VTi3GeSi7 in P2, neutral Ti monovacancy (next to 10 Si), pure-element reservoirs, 36-atom supercell | r²SCAN+SOC (remark: doubtful: it includes the strain energy of another functional's geometry) | formation energy: 3.99 eV
BaB6 in Pm-3m, neutral Ba vacancy, 28-atom cell, B-rich | PET-OMat-S (machine-learned potential) | formation energy: 1.99 eV
pinchite (Hg5O4Cl2), neutral Hg monovacancy (site 3 of 3), pure-element reservoirs, 44-atom supercell | hybrid DFT (HSE06) (remark: doubtful: it includes the strain energy of another functional's geometry) | formation energy: 4.06 eV
TaLaCa2O6 in R-3, neutral O monovacancy, pure-element reservoirs, 30-atom supercell | DFT (r2SCAN) | formation energy: 6.88 eV
TaTiBa2O6 in Fm-3m, neutral Ti monovacancy, pure-element reservoirs, 40-atom supercell | rev-vdW-DF2 (remark: doubtful: it includes the strain energy of another functional's geometry) | formation energy: 5.28 eV
Ga5AlSb6 in Pmm2, neutral Sb vacancy (site 1 of 4), 24-atom cell, from the pure elements | PBEsol+D3(BJ) (remark: doubtful: it includes the strain energy of another functional's geometry) | formation energy: 3.12 eV
Cd8Se5Te3 in P3m1, neutral interstitial Se, pure-element reservoirs, 48-atom supercell | MACE-MPA-0+D3(BJ) (machine-learned potential) | formation energy: 1.12 eV
Ga3Co2Sr in Cmcm, neutral Sr monovacancy, pure-element reservoirs, 24-atom supercell | hybrid DFT (HSE06) (remark: doubtful: it includes the strain energy of another functional's geometry) | formation energy: 1.66 eV